First-principles data

GGA-PBEsol run on Ga4Ca (space group #69) finished: density of states within about 0.4 eV of the Fermi level = 0.238 states/eV per atom
HSE run on Ag3Pt (space group #221), copper-for-platinum substitution (Cu_Pt), 1 in 8 finished: density of states within about 0.4 eV of the Fermi level = 0.212 states/eV per atom
MACE-MPA-0 (machine-learned potential) run on Ti2ZrN (space group #65), neutral titanium vacancy (V_Ti), 36-atom cell, from the pure elements finished: formation energy = 3.00 eV
PET-OMat-S+D3(BJ) (machine-learned potential) run on Pt3SeS5 (space group #8), ultrathin sheet, 1 layer finished: cleavage energy = 0.61 J/m²
r²SCAN run on InAg3Mg2 (space group #65), neutral hydrogen interstitial (H_i), 36-atom cell finished: density of states within about 0.4 eV of the Fermi level = 0.202 states/eV per atom
r²SCAN+D3(BJ) run on Ba6O5F (space group #12), (010) facet, 5.8 Å film finished: density of states within about 0.2 eV of the Fermi level = 0.349 states/eV per atom
sX-LDA run on Sb2S3, ultrathin sheet finished: electron affinity = 4.21 eV
GGA-PBEsol run on Ga4NP2As (space group #8), (010) facet, 5.6 Å film finished: ionization potential = 5.33 eV
GGA-PBEsol run on Sn2Ag4La3Ge2 (space group #12) (remark: doubtful: it relaxed to a cell whose proportions differ from the given one's by over 8%) finished: bulk modulus = 85 GPa
r²SCAN run on Ta3Nb4 (space group I4/mmm), (110) surface, 7.0 Å film finished: mean distance to the nearest neighbour = 2.794 Å, distance between the film's outermost nuclei = 4.632 Å, shortest distance between two atoms = 2.750 Å
r²SCAN run on Zn8Cu (space group #139), magnesium-for-zinc substitution (Mg_Zn) (next to 2 Cu and 10 Zn), 1 in 24 finished: lattice constant a = 8.105 Å, lattice constant c = 3.822 Å, mean distance from the doped site to its 12 nearest neighbours = 2.737 Å, change in volume per atom = 1.405 %
r²SCAN+SOC run on AlNbHf2 (space group #63), (010) facet, 14.8 Å film finished: work function = 3.84 eV